Computed values

Within HSE06+D3(BJ), rhombohedral SnSbSe3 (R-3, no. 148) is found to have a theoretical band gap of 0.0 eV.

monoclinic Mg2Ge3O8 (C2/m, no. 12) was studied in rigid-ion Morse (force field), where its volume equals 11 Å³/atom.

orthorhombic Zr2AgIn (Pmm2, no. 25) was studied in r²SCAN, where its electron-phonon coupling constant λ equals 0.470 and its electrons' mean free path at 300 K equals 3.397 nm.

orthorhombic MnAlSn (Pnma, no. 62) (-1.6% equibiaxial strain in (001)) was studied in HSE, where its lattice constant a equals 6.406 Å, its lattice constant b equals 3.177 Å, its lattice constant c equals 8.774 Å, its density equals 7.463 g/cm³, its mean distance to the nearest neighbour equals 2.580 Å and its shortest distance from Mn to its first shell of neighbours equals 2.553 Å.